Calculated properties

| Compound | Case | Functional | Remark | Result |
|---|---|---|---|---|
| clean molybdenum (110) surface | ordered monolayer of the carboxylic acid C8H8O2 (R-COOH → RCOO* + ½ H2, R = benzyl), 3.58 × 10¹⁴ molecules/cm², 1 per cell | rev-vdW-DF2 | this kind of calculation missed its lab check; such changes were mostly too negative; a carboxylate has bent over, and binds through its carbon too | work function shift relative to the uncoated surface -0.75 eV |
| clean ruthenium (0001) surface | ordered monolayer of the phosphonic acid C6H6F9O3P (R-PO(OH)2 → RPO3H* + ½ H2, R = 1H,1H,2H,2H-perfluorohexyl), 2.65 × 10¹⁴ molecules/cm², 1 per cell | optB88-vdW on rev-vdW-DF2 geometries | this kind of calculation missed its lab check; such changes were mostly too negative; noisy by about 0.05 eV | work function shift relative to the uncoated surface -1.36 eV |
| clean rhodium (111) surface | ordered monolayer of the amine C18H39N (R-NH2 → RNH2*, R = octadecyl), 4.6 × 10¹⁴ molecules/cm², 2 per cell | optB88-vdW on rev-vdW-DF2 geometries | this kind of calculation missed its lab check; such changes were mostly too negative; noisy by about 0.05 eV | work function shift relative to the uncoated surface -3.12 eV |
| bare AlN(10-10) | ordered monolayer of the phosphonic acid C4H11O3P (R-PO(OH)2 → RPO3H* + H*, R = butyl, H* on a surface anion), 2.59 molecules per nm², 2 per cell | r²SCAN+rVV10 on rev-vdW-DF2 geometries | this kind of calculation missed its lab check; such changes were mostly too negative; protons moved, so the layer isn't quite the equation's product | work function shift relative to the uncoated surface, from the vacuum potential step in the absence of band bending 1.04 eV |
| bare WC(0001), ending in W | ordered monolayer of the thiol C12H26S (R-SH → RS* + ½ H2, R = dodecyl), 3.9 × 10¹⁴ molecules/cm², 2 per cell | rev-vdW-DF2 | this kind of calculation missed its lab check; such changes were mostly too negative | work function shift relative to the uncoated surface -2.16 eV |
| clean cobalt (0001) surface | ordered monolayer of the alkyne C12H5F17 (R-C≡CH → RCC* + ½ H2, R = 1H,1H,2H,2H-perfluorodecyl), 3.17 × 10¹⁴ molecules/cm², 1 per cell | optB88-vdW on rev-vdW-DF2 geometries | this kind of calculation missed its lab check; such changes were mostly too negative; noisy by about 0.05 eV | work function shift relative to the uncoated surface 0.14 eV |
| clean silver (111) surface | ordered monolayer of the phosphonic acid C6H7O3P (R-PO(OH)2 → RPO3* + H2, R = phenyl), 4.63 × 10¹⁴ molecules/cm², 2 per cell | optB88-vdW on rev-vdW-DF2 geometries | this kind of calculation missed its lab check; such changes were mostly too negative; noisy by about 0.05 eV | work function shift relative to the uncoated surface 0.26 eV |
| bare Pt(111) | ordered monolayer of the phosphonic acid C7H9O3P (R-PO(OH)2 → RPO3H* + ½ H2, R = benzyl), 3.75 molecules per nm², 1 per cell | optB88-vdW on rev-vdW-DF2 geometries | this kind of calculation missed its lab check; such changes were mostly too negative; noisy by about 0.05 eV; includes a rearrangement of the surface | work function shift relative to the uncoated surface -1.96 eV |
| uncoated rutile-phase GeO2(110) | ordered monolayer of the sulfonic acid C8H18O3S (R-SO3H → RSO3* + H*, R = octyl, H* on a surface anion), 3.74 × 10¹⁴ molecules/cm², 2 per cell | BEEF-vdW on rev-vdW-DF2 geometries | this kind of calculation missed its lab check; sensitive to the slab's thickness; such changes were mostly too negative | work function shift relative to the uncoated surface, from the vacuum potential step in the absence of band bending -1.50 eV |
| uncoated rutile-phase TiO2(110) | ordered monolayer of the phosphonic acid C12H11O3P (R-PO(OH)2 → RPO3H* + H*, R = biphenyl-4-yl, H* on a surface anion), 3.49 × 10¹⁴ molecules/cm², 2 per cell | rev-vdW-DF2 | this kind of calculation missed its lab check; sensitive to the slab's thickness; such changes were mostly too negative; protons moved, so the layer isn't quite the equation's product | work function shift relative to the uncoated surface, from the vacuum potential step in the absence of band bending -1.79 eV |
| clean nickel (111) surface | ordered monolayer of the amine C4H11N (R-NH2 → RNH2*, R = butyl), 5.5 × 10¹⁴ molecules/cm², 2 per cell | optB88-vdW on rev-vdW-DF2 geometries | this kind of calculation missed its lab check; such changes were mostly too negative; noisy by about 0.05 eV | work function shift relative to the uncoated surface -3.37 eV |
| clean wz-ZnO(10-10) surface | ordered monolayer of the thiol C2H6S (R-SH → RS* + H*, R = ethyl, H* on a surface anion), 3.98 × 10¹⁴ molecules/cm², 2 per cell | optB88-vdW on rev-vdW-DF2 geometries | this kind of calculation missed its lab check; such changes were mostly too negative | work function shift relative to the uncoated surface, from the vacuum potential step in the absence of band bending -0.67 eV |